Computed values

Formula & Space group & System & Method & Remark & Result \\
\hline
B1 magnesia & - & N$_{O}$–Ti$_{Mg}$ complex, charge state 0, S = 1/2, approximately C_4v symmetry & PBEsol on HSE06 geometries & - & total spin-up minus spin-down population of the Mg atoms 0.03 electrons; total spin-up minus spin-down population of the N atoms -0.03 electrons; total spin-up minus spin-down population of the O atoms 0.14 electrons; total spin-up minus spin-down population of the Ti atoms 0.86 electrons \\
amorphous indium-gallium oxide (1:5 In:Ga) & - & Ga atom (neighbours O at 1.88, 1.88, 1.89 and 1.90 Å; nearest metal Ga at 2.97 Å; 3.92 Å from the defect) at an O vacancy (charge +2; the missing O was bonded to 3 Ga; nearest metals Ga at 1.9 Å, Ga at 1.9 Å, Ga at 2.0 Å, Ga at 3.5 Å and Ga at 3.6 Å) & DFT-r2SCAN & not checked against measurements; a learned potential made the glass; without the cell's charged background, about 0.2 eV higher per unit of positive charge; with the core hole its sign may differ & Ga 1s BE shift (initial state only) vs. mean Ga BE of the defect-free film 0.61 eV; initial-state Ga 1s core-level binding energy shift relative to the same atom in the defect-free structure 0.85 eV \\
H_i in a-InGaZnO$_{4}$ & - & N = 168 atoms, sample 7 & HSE06 (relaxed in HSE06) + transition-state theory with r2SCAN prefactors & a learned potential made the glass; the activation energy is too high, to judge by measurements & diffusion activation energy of the defect (charge state +1, 100–400 °C) 1.03 eV; log10 of the pre-exponential factor of the diffusion coefficient in cm²/s, q = +1, from 100 to 400 °C -1.7 \\
wurtzite AlN & P63mc & Ti on Al's site next to interstitial H, net spin 0 μB at charge 0 and 1 μB at charge -1 & r2SCAN + one-dimensional multiphonon theory with HSE06 coupling & such values missed their lab check badly, and real capture can be far faster & electron trapping cross-section at 300 K, direct multiphonon mechanism, trap charge 0 before capture 2.3e-17 cm² \\
cubic Y2O3 & Ia-3 & F on O's site next to N on O's site, charge +1, spin 1/2, about C1 symmetry, nucleus: O with 4 Y at 2.21 to 2.34 Å, 4.64 Å from the atom with the most spin & r2SCAN on HSE06 geometries & - & nuclear quadrupole coupling constant of ¹⁷O -0.75 MHz; spin-up minus spin-down electron count in the atom's Voronoi cell 0.018 electrons \\
α-cristobalite SiO$_{2}$(101) with 4.9 × 10¹⁴ NH$_{2}$ cm⁻² & - & etch step (*O)2SiF2 + H2O(g) → (*O)SiF2(OH) + *OH (H2O breaking the Si-O back bond; once the site has reacted with 1 HF), 1.63 nm² surface cell & transition-state theory on RPBE//r2SCAN+rVV10 & r2SCAN+rVV10 missed its lab check on barriers; the surface is metastable, as it has a lower form & log₁₀ of the barrier-crossing rate (s⁻¹ per free site) from the gas phase at 25 °C and 1 Torr -21.6; log₁₀ of the barrier-crossing rate (s⁻¹ per free site) from the gas phase at 250 °C and 1 Torr -11.7; log₁₀ of the barrier-crossing rate (s⁻¹ per free site) from the gas phase at 600 °C and 1 Torr -6.3 \\
isolated GaN(100) slab of 8 cation planes built from the B1 (Fm-3m) phase & - & 2×2 supercell, 3 H$_{2}$O adsorbed on each surface per 36 Å² cell & r2SCAN on r2SCAN+rVV10 geometries & not checked against measurements & bulk energy of the source polymorph relative to wurtzite (P63mc) 929.5 meV per cation \\
gas-phase conversion of Si(OCH$_{3}$)$_{4}$ to Si(OCH$_{2}$CH$_{3}$)(OCH$_{3}$)$_{3}$ via protonolysis by CH$_{3}$CH$_{2}$OH with release of CH$_{3}$OH & - & - & ωB97M-V//ωB97X-D3(BJ) & - & reaction enthalpy ΔH$_{r}$ (298 K) -1.6 kJ mol⁻¹; Δ$_{r}$G(100 °C, 1 bar) -1.6 kJ mol⁻¹; Δ$_{r}$G(200 °C, 1 bar) -1.5 kJ mol⁻¹; Δ$_{r}$G(300 °C, 1 bar) -1.4 kJ mol⁻¹; Δ$_{r}$G(400 °C, 1 bar) -1.3 kJ mol⁻¹ \\
oxygen ingress at the (10$\bar{1}$1) face of ruthenium & - & 4.5 at./nm² of adsorbed O (3 per simulation cell), weakest-bound atom migrating from the shallower (≤ 2.15 Å) to the deeper (2.15–4.3 Å) subsurface region, most stable site in each, others as surface spectators & rev-vdW-DF2 & not checked against measurements & overall activation energy (no ZPE) 2.63 eV; zero-point vibrational energy (ZPVE) correction to the barrier height -0.03 eV; kinetic prefactor (300 °C) 8.2e+12 s⁻¹ \\
amorphous In-Ga-Zn oxide (In:Ga:Zn = 3:2:1) & - & Ga atom (bonded to 5 O; 3.69 Å from the defect) at interstitial H (charge -1; as a hydroxyl; nearest metals Ga at 2.4 Å, Ga at 2.5 Å, Zn at 2.5 Å, In at 2.7 Å and In at 2.7 Å) & DFT-r2SCAN & such values missed their lab check; a learned potential made the glass; it may ionize in a larger cell; metals trap two of the electrons, and in HSE06 such forms are almost never as stable as charge +1 & quadrupole interaction constant C_Q of the ⁷¹Ga nucleus -5.2 MHz; η (EFG) 0.74 \\
zirconium orthosilicate & I4$_{1}$/amd & V$_{O}$–H$_{i}$ complex, charge +1, Cs symmetry, local vibrational mode: the highest of 2, mainly a stretch of Si-H & HSE06 at r2SCAN's lattice & the H fills the vacancy; rough, as the stretch pulls hard on its neighbours & harmonic wavenumber 2045 cm-1 \\
amorphous In-Ga-Zn oxide (In:Ga:Zn = 1:1:4) & - & Zn atom (bonded to 4 O; 3.72 Å from the defect) at interstitial H (charge -1; as H on metal; nearest metals Zn at 1.7 Å, In at 2.0 Å, Zn at 2.8 Å, In at 3.3 Å and Zn at 3.4 Å) & DFT-r2SCAN & not checked against measurements; a learned potential made the glass; usually not the lowest form at this charge; without the cell's charged background, about 0.2 eV higher per unit of positive charge; with the core hole its sign may differ & Zn 1s BE shift (initial state only) vs. mean Zn BE of the defect-free film 0.04 eV; initial-state Zn 1s core-level binding energy shift relative to the same atom in the defect-free structure 0.03 eV \\